gas-phase dissociative electron attachment e⁻ + As(tBu) → As + tBu⁻ / CCSD(T)//ωB97X-D3(BJ) (remark: not checked against measurements) / 0 K thermochemical threshold energy: 2.02 eV
ScOs2 (space group No. 194), r2SCAN-relaxed structure / HSE06 + Boltzmann transport with a constant mean free path (remark: the same calculation in r2SCAN missed its lab check; a component's sign depends on the scattering that is assumed; so anisotropic that a polycrystal's value can lie far from the mean) / 295 K ordinary Hall coeff. (low field, B along a, − for electrons, + for holes): 1.05 ×10⁻¹⁰ m³/C / ordinary part of the weak-field Hall coefficient at 295 K for H//c (R_H < 0 if electron-like): -1.18 ×10⁻¹⁰ m³/C / directional mean of the ordinary Hall coefficient for ω_cτ ≪ 1 at 295 K (R_H < 0 for electrons): 0.309 ×10⁻¹⁰ m³/C
amorphous InGaZnO4 (cooled at 270 K/ps), Ga atom (bonded to 4 O; 2.54 Å from the defect) at interstitial H (charge -1; as a hydroxyl; nearest metals Ga at 2.5 Å, Zn at 2.6 Å, Zn at 2.7 Å, In at 2.7 Å and Zn at 2.8 Å) / r2SCAN (remark: not checked against measurements; a learned potential made the glass; it may ionize in a larger cell; metals trap two of the electrons, and in HSE06 such forms are almost never as stable as charge +1; includes a lasting rearrangement of the glass; without the cell's charged background, about 0.2 eV higher per unit of positive charge; with the core hole its sign may differ) / initial-state ΔBE(Ga 1s) vs. the Ga mean in the defect-free film: -0.16 eV / initial-state contribution to the Ga 1s binding energy shift, referenced to the same atom with no defect present: 0.34 eV
V_O defect in amorphous In-Ga oxide, In/Ga = 1/5, Fermi level at the conduction band edge, relative to ½O2 / DD-PBE0 (remark: a learned potential made the glass; not checked against measurements) / sample-to-sample standard deviation of E_form at the most favourable site, charge state +2: 0.17 eV / sample-to-sample standard deviation of E_form at the most favourable site, charge state 0: 0.22 eV
Ge3≡Ge• dangling bond near the GeO2/Ge(001) interface, 0.9 Å into the Ge from interface 1, total charge 0, reaction: Ge-H + H2O → Ge-OH + H2 / HISS (remark: one path at one site in one model; not checked against measurements) / activation barrier in the forward direction: 1.93 eV
clean Ru(0001), surface Ru atom (bonded to 9 Ru, and to Cl of the adsorbate; level with the adsorbate-free surface's top heavy atom; one of 5 alike) beside reacted WOCl4 (split into Cl3OW (on Ru) and Cl (on Ru)), surface coverage 0.99 nm⁻² / PBEsol ΔSCF on r2SCAN+rVV10 geometries (remark: its lab check passed, but had no case like this; other products may be lower) / Ru 3d5/2 XPS peak position on a Fermi-referenced binding-energy scale calibrated with one measured line: 279.76 eV / Ru 3d5/2 CLS relative to the substrate component: -0.23 eV
w-AlN, substitutional lithium on the aluminum site, uncharged, 2 unpaired e⁻ / r2SCAN (remark: rough, as its electronic state depends on the k-points) / on-site force constant of Li along the softest direction: 2.6 eV/Å² / intermediate principal on-site spring constant k_mid of lithium: 4.5 eV/Å² / Li self-force constant along the stiffest principal axis: 7.0 eV/Å²
protolytic elimination of HF from BF3 + HCl to form BClF2 in the gas phase / ωB97M-V//ωB97X-D3(BJ) / ΔH_r(T = 298 K): 65.6 kJ/mol / reaction free energy ΔG at 100 °C and 1 bar: 62.6 kJ/mol / reaction free energy ΔG at 200 °C and 1 bar: 61.7 kJ/mol / reaction free energy ΔG at 300 °C and 1 bar: 60.7 kJ/mol / reaction free energy ΔG at 400 °C and 1 bar: 59.7 kJ/mol
hydroxylated m-ZrO2(-111) (4.5 bridging OH nm⁻²), etch step *Zr + *OH + HF(g) + NH3(g) → *Zr-F + H2O(g) + NH3(g) (HF turning OH into H2O, with NH3 as the proton's relay), cell area 1.33 nm² / r2SCAN+rVV10 (remark: not checked against measurements) / co-adsorption energy of both molecules before reaction (negative if bound): -1.96 eV / E_rxn, isolated reactants to isolated products: -0.51 eV / reaction energy from the separated reactants to the adsorbed products, before desorption: -2.39 eV / energy change on desorption of both gaseous products: 1.88 eV
a-InGaZnO (In:Ga:Zn = 1:3:2), O atom (bonded to 2 Ga and 1 Zn; 3.15 Å from the defect) at an O vacancy (charge +2; the missing O was bonded to 2 In and 1 Zn; nearest metals In at 2.2 Å, In at 2.5 Å, Zn at 2.7 Å, Ga at 3.4 Å and Ga at 3.5 Å) / r2SCAN (remark: such values missed their lab check; a learned potential made the glass; includes a lasting rearrangement of the glass) / ¹⁷O C_Q: -4.90 MHz / EFG asymmetry parameter η: 0.87
SiMe3(NMe2) adsorbed on hydroxylated monoclinic HfO2(001), with 7.6 bridging OH per nm², molecular adsorbate, areal density 0.95 nm⁻² / r2SCAN+rVV10 (remark: not checked against measurements) / adsorbate binding energy E_b (more negative = stronger binding): -0.98 eV
GaN(10-10) with coadsorbed OH (one on each surface Ga) and H (one on each surface N), etch step *Ga + *OH + HI(g) → *Ga-I + H2O(g) (HI turning OH into H2O), in-plane cell area of 0.99 nm² / RPBE//r2SCAN+rVV10 (remark: not checked against measurements) / E(separated products) − E(separated reactants): -0.47 eV